Compound; Symmetry; Case; Functional; Remark; Result
Pb4SnSe5; I4/mmm, no. 139; -; PBEsol; -; volume 28.0 Å³ per atom
WMoSe3Te; -; isolated sheet; HSE06@PBE; doubtful; ionization potential 5.40 eV
RuNi; R-3m, no. 166; -; LDA; -; calculated band gap 0.00 eV
rock-salt MgSe (001) surface; -; 10.9 Å film; SCAN; -; ionization potential 5.64 eV
TaWMoP3; P3m1, no. 156; neutral Va_P defect (next to 3 Mo and 3 Ta), 24-atom cell, from the pure elements; PBE; -; formation energy 3.40 eV
Mo2S3Se; P3m1, no. 156; P_S defect (site 3 of 3), 1 in 12; PBE+D3(BJ); -; "lattice constant a 3.191 Å; lattice constant c 11.98 Å; mean distance from the doped site to its 3 nearest neighbours 2.418 Å; change in volume per atom -1.191 %"
NbWTi2O8; Immm; -; PBEsol; -; formation energy -2.72 eV per atom
SnGeBi4Te8; C2/m, no. 12; isolated sheet, 1 layer; HSE06@PBE; -; ionization potential 5.13 eV
ScTaH2; Pmmm, no. 47; Bi_Sc defect, under -0.75% of biaxial strain in the (001) plane ({001} on the underlying tetragonal axes), 25% Bi; PBE; -; density of states within about 0.4 eV of the Fermi level 0.458 states/eV per atom
NbW3Se8; Pmm2; neutral W vacancy (site 3 of 3), 24-atom cell, from the pure elements; SevenNet-0 (machine-learned potential); doubtful: it includes the strain energy of another functional's geometry; formation energy 2.72 eV
NbWSe4; C2/m; sheet, 2 layers; PBE+D3(BJ); -; "mean distance to the nearest neighbour 2.546 Å; height between the outermost atoms 9.774 Å; mean spacing of the layers 6.323 Å"
Pb; -; (0001)-oriented film, about 15 Å thick, with Sn for the outermost Pb; PBE; -; calculated band gap 0.00 eV
InAl2P3; I-4m2, no. 119; Ge_In defect, 1 in 5; PBEsol; doubtful; "net spin moment of the cell 0.364 μB; largest spin moment on one atom 0.035 μB"
InAlN2 (11-20) surface; P3m1, no. 156; 9.8 Å film; LDA; -; electron affinity 4.49 eV
cooperite (PtS); -; P_S defect, under -1% of biaxial strain in the (001) plane, 1 in 16; GFN1-xTB (tight binding); -; calculated gap between filled and empty levels 0.000 eV
HfZr3CN3; Pmmm; neutral N-on-C antisite, 32-atom cell, from the pure elements; PET-OMAD-S (machine-learned potential); -; formation energy -1.76 eV
NbWS3Se; P3m1; neutral W-on-Se antisite, 24-atom cell; GFN1-xTB (tight binding); doubtful: it relaxed to a cell whose proportions differ from the given one's by over 8%; density of states within about 0.4 eV of the Fermi level 0.522 states/eV per atom
PbSnSe2 (11-20) surface; R-3m, no. 166; 8.5 Å film; PBEsol; -; calculated band gap 0.78 eV
TiSiO4; I-4m2, no. 119; -; PET-MAD-S 1.6 (machine-learned potential); -; energy of mixing from TiO2 and SiO2 in the I41/amd structure 59.71 meV/atom
Pd2GeSi; Pmn21, no. 31; -; SevenNet-0 (machine-learned potential); -; formation energy -0.52 eV per atom
tetragonal AgGaS2 (110) surface; -; 6.0 Å film; PBEsol; -; ionization potential 6.03 eV
In2Ga2P3As; R3m, no. 160; Si_P defect (next to 3 Ga and 1 In), 1 in 12; r²SCAN; -; substitution energy 1.63 eV
NaAgLi2Se2; P-4m2, no. 115; -; revTPSS; -; volume 20.7 Å³ per atom
YGa3N4; Pm, no. 6; -; GFN1-xTB (tight binding); doubtful: it relaxed to a cell whose proportions differ from the given one's by over 8%; volume 12.1 Å³ per atom